[r2SCAN] amorphous Ga-Zn oxide (Ga:Zn = 2:1), Ga atom (bonded to 4 O; 3.52 Å from the defect) at interstitial H (charge +1; as a hydroxyl; nearest metals Ga at 2.5 Å, Zn at 2.6 Å, Ga at 3.2 Å, Zn at 3.3 Å and Ga at 3.3 Å) (remark: not checked against measurements; a learned potential made the glass; includes a lasting rearrangement of the glass; without the cell's charged background, about 0.2 eV higher per unit of positive charge; with the core hole its sign may differ): initial-state Ga 1s core-level shift (CLS) from the mean Ga binding energy in the defect-free film = 0.07 eV, initial-state Ga 1s core-level binding energy shift relative to the same atom in the defect-free structure = -0.25 eV